Relaxed structures from a DFT study of Si on Zr's site next to Sr on Zr's site in ZrO2 (P21/c)

They can include metastable forms and reference structures, such as a clean host or a free molecule. Learned potentials proposed many of the starting structures, and made any amorphous part.

A periodic cell (O96SiSrZr46, charge -2), relaxed in HSE06:
144
Lattice="-4.2653 -10.3944 -5.2491 4.2653 -10.3944 5.2491 -11.1837 5.1972 5.2491" pbc="T T T"
Zr -3.386 -10.172 -3.743
O -4.927 -9.092 -2.653
O -4.472 -6.547 -2.495
O -4.493 -11.706 -2.438
O -2.6 -14.66 -1.867
O -2.564 -9.449 -1.869
O -2.566 -4.277 -1.879
O -7.808 -9.562 -1.756
Zr -6.063 -10.615 -1.5
Zr -6.071 -5.442 -1.537
Zr -3.811 -13.208 -1.107
Zr -8.968 -8.026 -1.093
Zr -3.819 -8.037 -1.088
O -7.261 -12.115 -0.775
O -2.122 -12.063 -0.765
O -12.448 -6.877 -0.772
O -7.26 -6.916 -0.786
O -2.126 -6.862 -0.762
O -1.898 -17.156 -0.631
O -0.22 -9.119 -0.182
O -5.38 -14.284 -0.147
O -0.228 -14.289 -0.116
O -10.532 -9.139 -0.107
O -5.394 -9.129 -0.091
O -0.227 -3.977 -0.116
O -10.486 -3.943 -0.141
O -5.381 -3.938 -0.141
O -0.141 -19.435 0.033
O -4.937 -11.649 0.145
O -10.09 -6.471 0.115
O -4.941 -6.468 0.125
O -13.229 -3.59 0.746
O -3.022 -3.52 0.727
O -3.044 -13.905 0.781
O -8.207 -8.675 0.803
O -3.041 -8.731 0.764
O -8.181 -3.482 0.793
Zr -1.294 -18.007 1.125
Zr -6.484 -12.79 1.09
Zr -1.365 -12.777 1.102
Zr -11.651 -7.57 1.095
Zr -6.496 -7.585 1.109
Zr -1.351 -7.567 1.087
Zr -11.635 -2.395 1.072
Zr -6.474 -2.366 1.095
Zr -1.306 -2.353 1.132
Zr 0.841 -10.186 1.439
Zr -4.254 -15.387 1.521
Zr 0.919 -15.393 1.51
Zr -9.402 -10.181 1.52
Zr -4.25 -10.182 1.536
Zr -9.391 -4.976 1.507
Zr -4.246 -4.971 1.506
Zr 0.88 -4.998 1.529
Zr -4.246 0.239 1.537
O -7.694 -11.306 1.82
O -7.686 -6.083 1.818
O -7.688 -0.892 1.84
O -2.564 -16.485 1.88
O -2.58 -11.333 1.86
O -2.654 -6.168 1.855
O -12.834 -6.12 1.86
O -2.555 -0.945 1.86
O -0.695 -9.177 2.366
O -5.823 -14.271 2.489
O -0.664 -14.276 2.503
O -5.814 -9.064 2.508
O -10.95 -9.017 2.494
O -10.936 -3.856 2.48
O -5.82 -3.866 2.481
O -0.674 -3.82 2.498
O -5.832 1.349 2.548
O -0.334 -6.412 2.601
O -0.229 -11.755 2.748
O -5.369 -11.74 2.749
O -10.51 -11.647 2.748
O -10.489 -6.511 2.736
O -10.492 -1.321 2.739
O -5.381 -1.341 2.746
O -5.377 -16.927 2.755
O -5.386 -6.532 2.774
O 2.031 -9.809 3.249
O -8.612 -14.689 3.397
O -3.49 -14.684 3.429
O -8.615 -9.48 3.362
O -3.479 -9.483 3.405
O -8.62 -4.297 3.39
O -3.483 -4.27 3.37
O -8.644 0.915 3.42
Zr -6.948 -15.821 3.713
Zr -12.049 -10.587 3.745
Zr -6.95 -10.647 3.712
Zr -1.762 -10.604 3.745
Zr -12.091 -5.416 3.694
Zr -6.934 -5.413 3.72
Zr -1.8 -5.42 3.716
Zr -12.072 -0.244 3.72
Zr -6.945 -0.201 3.729
Zr 0.429 -13.257 4.13
Zr -9.845 -8.028 4.112
Zr -4.681 -8.023 4.147
Sr 0.587 -8.034 4.079
Zr -9.828 -2.816 4.126
Zr -4.699 -2.817 4.131
Zr -9.892 -13.247 4.171
Zr -4.681 -13.209 4.151
Zr -9.894 2.418 4.225
O -8.122 -12.11 4.446
O 2.272 -12.144 4.38
O -8.143 -6.899 4.436
O -2.976 -12.08 4.477
O -3.029 -6.881 4.47
O -8.141 -1.69 4.46
O -6.267 -9.155 5.11
O -6.255 -3.941 5.086
O -1.239 -9.229 5.233
O -10.975 -6.462 5.336
O -10.939 -1.298 5.332
O -5.788 -11.661 5.367
O -0.598 -11.702 5.36
O -10.778 -11.625 5.391
O -5.841 -6.48 5.45
O -0.777 -6.368 5.411
O -5.807 -1.275 5.37
O -10.84 3.783 5.571
O -9.009 -8.849 5.9
O -3.961 -8.692 6.031
O -9.061 -3.56 6.004
O -3.913 -3.541 6.002
O -9.044 1.646 6.004
O 1.292 -8.746 6.242
Zr -7.362 -7.697 6.26
Zr -2.221 -7.586 6.343
Zr -7.374 -2.362 6.364
Zr -5.112 -10.178 6.79
Zr -5.146 -4.916 6.794
O -8.846 -6.483 7.021
O -8.558 -11.331 7.114
O -3.509 -6.163 7.138
O -8.634 -0.963 7.137
O -6.561 -3.708 7.669
O -6.668 -9.013 7.751
O -6.697 -6.393 8.152
Si -8.288 -5.964 8.491

A periodic cell (O96SiSrZr46, charge -2), relaxed in DD-r2SCAN (20.6% exact exchange):
144
Lattice="-4.2734 -10.3983 -5.2344 4.2734 -10.3983 5.2344 -11.1317 5.1992 5.2344" pbc="T T T"
Zr -3.398 -10.178 -3.728
O -4.935 -9.089 -2.638
O -4.464 -6.547 -2.486
O -4.487 -11.709 -2.433
O -2.582 -4.291 -1.851
O -2.621 -14.689 -1.834
O -2.584 -9.471 -1.838
O -7.819 -9.593 -1.719
Zr -6.056 -10.612 -1.489
Zr -6.06 -5.434 -1.527
Zr -3.81 -13.204 -1.098
Zr -8.949 -8.021 -1.088
Zr -3.817 -8.031 -1.079
O -7.229 -12.143 -0.788
O -2.105 -12.087 -0.778
O -12.402 -6.898 -0.784
O -7.223 -6.946 -0.807
O -2.111 -6.881 -0.773
O -1.868 -17.203 -0.656
O -0.231 -9.12 -0.169
O -5.375 -14.289 -0.136
O -0.24 -14.295 -0.105
O -10.513 -9.141 -0.098
O -5.389 -9.132 -0.08
O -0.237 -3.974 -0.107
O -10.469 -3.943 -0.13
O -5.376 -3.936 -0.128
O -0.152 -19.449 0.038
O -4.919 -11.65 0.142
O -10.055 -6.468 0.112
O -4.923 -6.464 0.125
O -3.026 -3.497 0.746
O -3.055 -13.881 0.805
O -3.049 -8.708 0.787
O -8.203 -8.645 0.827
O -13.21 -3.563 0.771
O -8.179 -3.454 0.818
Zr -1.293 -18.016 1.129
Zr -6.466 -12.799 1.091
Zr -1.357 -12.783 1.104
Zr -11.615 -7.575 1.096
Zr -6.476 -7.589 1.111
Zr -1.345 -7.571 1.089
Zr -11.6 -2.395 1.073
Zr -6.455 -2.37 1.097
Zr -1.301 -2.353 1.131
Zr 0.839 -10.187 1.444
Zr -4.24 -15.394 1.52
Zr 0.916 -15.399 1.514
Zr -9.373 -10.185 1.518
Zr -4.238 -10.188 1.536
Zr -9.363 -4.98 1.506
Zr -4.235 -4.974 1.509
Zr 0.88 -4.999 1.528
Zr -4.238 0.235 1.541
O -7.651 -11.282 1.796
O -2.553 -11.312 1.839
O -12.78 -6.098 1.841
O -7.64 -6.054 1.792
O -2.626 -6.143 1.834
O -7.644 -0.864 1.818
O -2.531 -0.919 1.842
O -2.528 -16.456 1.852
O -0.697 -9.177 2.375
O -5.808 -14.272 2.493
O -0.663 -14.273 2.51
O -5.799 -9.062 2.51
O -10.92 -9.016 2.497
O -10.907 -3.853 2.483
O -5.807 -3.862 2.487
O -0.674 -3.817 2.5
O -0.319 -6.415 2.597
O -5.817 1.355 2.551
O -5.346 -16.932 2.745
O -0.21 -11.757 2.738
O -10.464 -11.652 2.739
O -5.34 -11.745 2.739
O -10.445 -6.513 2.725
O -10.447 -1.321 2.731
O -5.352 -1.342 2.738
O -5.355 -6.532 2.764
O 2.026 -9.818 3.267
O -8.597 -14.712 3.413
O -3.49 -14.715 3.449
O -8.598 -9.503 3.376
O -3.478 -9.509 3.42
O -8.605 -4.322 3.406
O -3.481 -4.291 3.384
O -8.625 0.896 3.432
Zr -6.915 -15.818 3.707
Zr -12.003 -10.586 3.739
Zr -6.918 -10.644 3.705
Zr -1.746 -10.601 3.738
Zr -12.043 -5.41 3.687
Zr -6.901 -5.406 3.713
Zr -1.78 -5.413 3.71
Zr -12.024 -0.234 3.715
Zr -6.913 -0.194 3.724
Zr 0.442 -13.25 4.125
Zr -4.657 -13.207 4.143
Zr -9.807 -8.023 4.105
Zr -4.656 -8.018 4.14
Sr 0.593 -8.034 4.075
Zr -9.789 -2.81 4.118
Zr -4.675 -2.812 4.128
Zr -9.858 -13.244 4.164
Zr -9.853 2.428 4.213
O 2.296 -12.159 4.352
O -8.07 -12.132 4.419
O -2.937 -12.108 4.447
O -8.087 -6.923 4.403
O -2.988 -6.903 4.442
O -8.087 -1.712 4.43
O -6.237 -9.161 5.104
O -6.232 -3.943 5.087
O -1.226 -9.233 5.227
O -5.746 -11.661 5.35
O -0.574 -11.7 5.345
O -10.916 -6.459 5.322
O -10.882 -1.292 5.317
O -10.723 -11.623 5.379
O -5.799 -6.48 5.432
O -0.749 -6.365 5.395
O -5.766 -1.271 5.354
O -10.787 3.791 5.55
O -8.981 -8.823 5.908
O -3.944 -8.67 6.036
O -9.031 -3.538 6.011
O -3.901 -3.52 6.012
O -9.012 1.67 6.01
Zr -7.318 -7.701 6.245
O 1.28 -8.713 6.262
Zr -2.191 -7.589 6.328
Zr -7.33 -2.365 6.351
Zr -5.075 -10.184 6.773
Zr -5.121 -4.924 6.789
O -8.77 -6.446 6.992
O -8.492 -11.306 7.08
O -3.463 -6.143 7.107
O -8.567 -0.935 7.099
O -6.63 -9.009 7.738
O -6.534 -3.709 7.663
O -6.636 -6.382 8.129
Si -8.223 -5.952 8.471

A periodic cell (O96SiSrZr46, charge -2), relaxed in r2SCAN:
144
Lattice="-4.2817 -10.4501 -5.2588 4.2817 -10.4501 5.2588 -11.1779 5.2251 5.2588" pbc="T T T"
Zr -3.407 -10.225 -3.747
O -4.953 -9.135 -2.652
O -4.473 -6.582 -2.497
O -4.496 -11.769 -2.443
O -2.591 -4.318 -1.853
O -2.63 -14.768 -1.835
O -2.592 -9.524 -1.84
O -7.844 -9.644 -1.723
Zr -6.073 -10.67 -1.494
Zr -6.078 -5.466 -1.532
Zr -3.824 -13.276 -1.106
Zr -8.982 -8.065 -1.094
Zr -3.831 -8.076 -1.086
O -7.254 -12.208 -0.797
O -2.111 -12.153 -0.789
O -7.246 -6.985 -0.817
O -12.445 -6.937 -0.794
O -2.116 -6.921 -0.783
O -1.87 -17.297 -0.666
O -0.237 -9.166 -0.172
O -5.397 -14.362 -0.137
O -0.245 -14.367 -0.106
O -10.553 -9.187 -0.099
O -5.412 -9.179 -0.082
O -10.511 -3.964 -0.132
O -5.399 -3.956 -0.13
O -0.241 -3.995 -0.108
O -0.158 -19.547 0.035
O -4.934 -11.707 0.144
O -10.087 -6.499 0.113
O -4.937 -6.495 0.126
O -3.068 -13.945 0.815
O -8.234 -8.685 0.836
O -3.063 -8.746 0.797
O -13.261 -3.576 0.782
O -8.21 -3.467 0.827
O -3.039 -3.511 0.754
Zr -1.296 -18.102 1.136
Zr -6.488 -12.858 1.098
Zr -1.361 -12.842 1.11
Zr -11.655 -7.608 1.103
Zr -6.497 -7.622 1.118
Zr -1.349 -7.605 1.096
Zr -11.641 -2.402 1.081
Zr -6.478 -2.377 1.104
Zr -1.306 -2.359 1.137
Zr 0.837 -10.232 1.449
Zr -4.259 -15.466 1.526
Zr 0.915 -15.47 1.519
Zr -9.41 -10.232 1.524
Zr -4.258 -10.234 1.541
Zr -9.4 -5.001 1.511
Zr -4.253 -4.993 1.513
Zr 0.879 -5.02 1.533
Zr -4.257 0.24 1.547
O -2.563 -11.363 1.841
O -7.68 -11.334 1.799
O -2.635 -6.168 1.836
O -12.825 -6.122 1.842
O -7.668 -6.08 1.794
O -7.672 -0.864 1.821
O -2.541 -0.919 1.846
O -2.538 -16.534 1.853
O -0.706 -9.221 2.386
O -5.836 -14.343 2.504
O -0.673 -14.344 2.52
O -10.966 -9.061 2.507
O -5.827 -9.106 2.521
O -10.952 -3.871 2.494
O -5.835 -3.88 2.497
O -0.683 -3.835 2.511
O -0.319 -6.448 2.612
O -5.845 1.362 2.562
O -10.482 -6.547 2.738
O -10.484 -1.329 2.744
O -5.365 -17.017 2.759
O -5.359 -11.804 2.753
O -0.211 -11.816 2.751
O -10.5 -11.712 2.753
O -5.373 -6.566 2.778
O -5.371 -1.349 2.752
O 2.027 -9.866 3.288
O -8.635 -14.79 3.436
O -8.634 -9.556 3.398
O -3.496 -9.562 3.443
O -8.64 -4.348 3.427
O -3.499 -4.317 3.406
O -3.508 -14.794 3.471
O -8.662 0.897 3.455
Zr -6.942 -15.902 3.726
Zr -6.945 -10.702 3.724
Zr -12.089 -5.442 3.706
Zr -6.928 -5.438 3.733
Zr -1.789 -5.444 3.728
Zr -12.069 -0.24 3.734
Zr -6.941 -0.199 3.744
Zr -1.755 -10.659 3.758
Zr -12.046 -10.643 3.758
Zr 0.435 -13.321 4.142
Zr -9.849 -8.068 4.122
Sr 0.587 -8.079 4.096
Zr -9.831 -2.829 4.135
Zr -4.7 -2.831 4.145
Zr -9.901 -13.314 4.182
Zr -4.682 -13.277 4.161
Zr -4.679 -8.063 4.157
Zr -9.896 2.437 4.231
O -8.104 -12.197 4.435
O 2.298 -12.223 4.369
O -8.119 -6.963 4.417
O -8.12 -1.726 4.444
O -2.953 -12.173 4.462
O -3.002 -6.943 4.456
O -6.27 -9.207 5.127
O -6.264 -3.964 5.111
O -1.24 -9.279 5.25
O -10.959 -6.49 5.346
O -10.924 -1.298 5.344
O -0.58 -11.757 5.371
O -10.762 -11.679 5.405
O -5.77 -11.718 5.376
O -0.753 -6.399 5.42
O -5.79 -1.276 5.38
O -5.823 -6.51 5.459
O -10.83 3.813 5.575
O -9.021 -8.863 5.941
O -9.073 -3.55 6.044
O -3.924 -3.533 6.046
O -9.053 1.684 6.045
O -3.967 -8.708 6.07
O 1.277 -8.753 6.295
Zr -7.349 -7.734 6.277
Zr -2.205 -7.622 6.361
Zr -7.363 -2.372 6.381
Zr -5.104 -10.23 6.803
Zr -5.149 -4.944 6.82
O -8.809 -6.471 7.018
O -8.53 -11.358 7.108
O -3.482 -6.168 7.134
O -8.604 -0.933 7.125
O -6.573 -3.728 7.7
O -6.667 -9.053 7.774
O -6.667 -6.414 8.17
Si -8.265 -5.982 8.509
